Computed values

Q: What does r²SCAN give for NaLuSe2 (#166)?
A: The energy required to release solid Se is 3.87 eV atom⁻¹ and the first-step mass loss due to Se release is 44.4 %.

Task: estimate the r²SCAN result for KLiSe (#129).
Answer: energy required to release solid Se 4.18 eV atom⁻¹ and first-step mass loss due to Se release 31.6 %

Q: What does r2SCAN+rVV10 give for YInSe2 (#166) (remark: the crystal is unstable)?
A: The energy required to release solid Se is 1.04 eV atom⁻¹.